Computed values

Task: estimate the HSEsol result for a neutral Rh-on-Nb antisite in NbRh5Si (space group P4/mmm) (28-atom cell).
Answer: density of states within about 0.4 eV of the Fermi level 0.618 states/eV per atom